Calculated properties

compound, symmetry, case, theory, result, lab value
LiCoInF6 (lithium cobalt indium fluoride), P42nm, -, r²SCAN+U, average Bader volume of Li 3.0 Å3; average Bader volume of Co 9.3 Å3; average Bader volume of In 11.2 Å3; average Bader volume of F 14.1 Å3, -
Ba5Sb8S17, C2/c, -, r²SCAN+rVV10, V/N 27.6 Å³ per atom, -
SnSO4, P-1, -, r²SCAN+rVV10, modulus of rigidity (G) 14.5 GPa; modulus of elasticity 37.0 GPa; Poisson coefficient 0.28; mass per unit volume 4.16 g/cc; B 25.2 GPa; A^U 2.9, "SnSO4 (orthorhombic, Pnma): density 4.15 g/cm³ (298 K)"
Tl2MoO4 (thallium molybdenum oxide), C2, -, r²SCAN, O 2p orbital occupancy per atom 4.7; DOS-weighted average of E − E_VBM over occupied O 2p states -2.38 eV, -
ZrTiSe4, P2/m, -, r²SCAN+rVV10, ratio of bulk to shear moduli (K/G) 1.45; longitudinal sound velocity vL 3.64 km s⁻¹; transverse elastic wave velocity vt 2.18 km s⁻¹; mean acoustic wave velocity 2.41 km s⁻¹; TD 249 K; minimum phonon thermal conductivity 0.54 W/(m·K), -
C10H8Br2CdI2N2, P21/c, -, r²SCAN+SOC, valence-band spin splitting 0.00 meV; valence-band spin-splitting strength αv 0.00 eV Å; conduction-band spin splitting Δc 0.00 meV; spin-splitting parameter α of the conduction band 0.00 eV Å, -
intermetallic PtAuBi, F-43m, -, r²SCAN, average partial charge on platinum by Bader partitioning -0.58 e; average partial charge on gold by Bader partitioning -0.26 e; average partial charge on bismuth by Bader partitioning 0.84 e, -
SrPdF6 (strontium palladium fluoride), R-3m, -, r²SCAN shifted to the HSE06 gap, static refractive index n(0) 1.73; high-frequency dielectric constant 3.01; RI at 589 nm 1.77; birefringence in the long-wavelength limit 0.098; birefringence (λ = 589 nm) 0.106; Abbe number 30, -
PdAuO2, P63/mmc, -, r²SCAN, unscreened Drude ħω_p 2.04 eV; smallest principal Drude plasma energy ħω_p 0.94 eV; lowest-energy plasmon 7.82 eV; total solar absorptance of an opaque surface 61 %; VLT (10 nm film) 45 %; spectral width of the indefinite-permittivity range 0.01 eV, -
ThCr2Si2-type RbCo2Se2, I4/mmm, -, r²SCAN, average electron effective mass 6.80 m_e, -
intermetallic Ni2RuIr2, Immm, 99Ru Mössbauer resonance, r²SCAN, isomer shift at Ru nuclei with respect to a metallic Ru absorber -0.07 mm/s; nuclear quadrupole coupling constant of ruthenium 0.19 mm/s; EFG Vzz (Ru) 2.51 ×10²¹ V/m²; ηQ(Ru) 0.18, -
La3Cu2Au3, Cmcm, -, r²SCAN, calculated E_gap 0.00 eV, -
intermetallic Sc6PtZn3, P21/m, -, r²SCAN, shortest Sc–Pt bond length 2.71 Å; shortest Sc–Zn bond length 2.76 Å; dNN(Sc–Sc) 2.97 Å, -
intermetallic NiIn6Bi2, P-62m, -, HSE06, calculated E_gap 0.00 eV, -
Cs4NpF10 (cesium neptunium fluoride), I4/m, -, r²SCAN, heat of formation -3.12 eV atom⁻¹, -
intermetallic Ca2Pd3Au, R-3m, -, r²SCAN, unscreened Drude ħω_p 4.29 eV; smallest principal Drude plasma energy ħω_p 3.93 eV; lowest-energy plasmon 8.79 eV; localized surface plasmon resonance quality factor −ε1/ε2 at 633 nm 0.48; total solar absorptance of an opaque surface 39 %; VLT (10 nm film) 31 %, -